Simulation summary

[r2SCAN+D3(BJ)] trigonal Mo₃TaS₇Se (P3m1), neutral Se-on-S antisite (site 3 of 7), 48 atoms/cell: mean outward shift of the defect site's first shell of neighbours = 0.050 Å, largest shift of a host atom = 0.050 Å
[HSE06] tetragonal TiGeO₄ (100) surface (I-4m2), 7.4 Å thick film: computed smallest direct gap = 4.967 eV
[HSE06] PdNi3Se6 (R3), neutral Se vacancy (site 2 of 2), 30-atom cell: density of states within about 0.4 eV of the Fermi level = 0.414 states/eV per atom
[HSE06] tetragonal Al₃ZnNi₄ (P4/mmm), Pb replacing Al (site 1 of 2), sublattice concentration 1/12: density of states within about 0.4 eV of the Fermi level = 0.296 states/eV per atom
[HSE06] Mg2CdHgZn4Te8 (Amm2): volume = 31.7 Å³/atom
[HSE06+D3(BJ)] 1T-VS2 (P-3m1), Te substituting for V, 11.1% Te: net spin moment of the cell = 4 μB, largest spin moment on one atom = 1.634 μB
[r2SCAN+rVV10] orthorhombic MoWTi₂Te₈ (Pmm2), Ta replacing Mo, sublattice concentration 1/4 (remark: doubtful: it includes the strain energy of another functional's geometry): substitution energy = -0.51 eV
[r2SCAN+D3(BJ)-ATM] orthorhombic Sr₃GeO (100) surface (Pnma), 14.2 Å thick film: ionization potential = 1.84 eV